Computed values

- RbNaSc2S4 (P-6m2): PBEsol E_f -1.79 eV per atom
- InGaAs2 (Fd-3m): PBEsol E_f -0.04 eV per atom
- FeRh2Al3 (P4/mmm): HSE06 (remark: doubtful: it includes the strain energy of another functional's geometry) E_f -0.89 eV per atom
- ZrVW (Imma): LAK (remark: doubtful: it includes the strain energy of another functional's geometry) E_f -0.03 eV per atom
- Pd5SnP (P4/mmm): PBEsol E_f -0.59 eV per atom
- Ti3Ir2NiIn2Si (Amm2), ordered Pm structure with 55% unlike-atom pairs: HSE06 (remark: doubtful: it includes the strain energy of another functional's geometry) E_f -0.71 eV per atom
- CdGaBiTe (R3m): PBEsol E_f -0.15 eV per atom
- RbCuC2 (P4/mmm): r2SCAN E_f 0.18 eV per atom
- CrNi5 (P4/mmm): MACE-MPA-0 (machine-learned potential) E_f 0.02 eV per atom
- AuNi4In (Cmmm): r2SCAN E_f 0.03 eV per atom
- Ca3Sc3Si2TaO14 (P321): HSE06 E_f -3.34 eV per atom
- CsZnH3 (Pm-3m): r2SCAN E_f 0.01 eV per atom
- GeSnC (I4_1md): LDA (remark: doubtful: it relaxed to a cell whose proportions differ from the given one's by over 8%) E_f 0.79 eV per atom
- Sc4In3N7 (I4/mmm), ordered I4/mmm structure with 38% unlike-atom pairs: r2SCAN E_f -1.22 eV per atom
- Ni2N (dinickel nitride) (Pbcn): optB88-vdW (remark: doubtful: it includes the strain energy of another functional's geometry) E_f 0.12 eV per atom
- Ag5Cu (P4/mmm): MACE-MPA-0 (machine-learned potential) E_f 0.04 eV per atom